Calculated properties

- ordered Sc0.5Ga0.5N (space group #166): HSEsol calculated band-gap energy 2.58 eV
- ordered Sn0.5Si0.5O2 (space group #5), -2% [100] uniaxial strain: PBE calculated band-gap energy 2.85 eV
- ordered Si0.5Ge0.5 (space group #13), +4.5% (001) biaxial strain, out-of-plane dimension fixed: PBE calculated band-gap energy 0.00 eV [expt.: Si0.5Ge0.5 (alloy, amorphous): optical gap 1.45 eV (film, hydrogenated a-Si,Ge:H, about 50 at.% Ge, glow discharge, Tauc plot)]
- Li2TiMoO6 (space group #25): HSE06 calculated band-gap energy 2.41 eV
- SnHgS2 (space group #6): optB86b-vdW calculated band-gap energy 0.00 eV
- Mn2ZrTiO6 (space group #146): PBE0 calculated band-gap energy 3.30 eV
- MnZnSe2 (space group #160): HSE06 (remark: not the ground state) calculated band-gap energy 1.53 eV
- cubic BaCl2: GLLB-SC calculated band-gap energy 9.71 eV